Simulation summary

| Crystal | Symmetry | Method | V/N [Å^3/atom] |
|---|---|---|---|
| monoclinic ScHf5Nb2Mn11 | Pm | DFT-r2SCAN | 16.4 |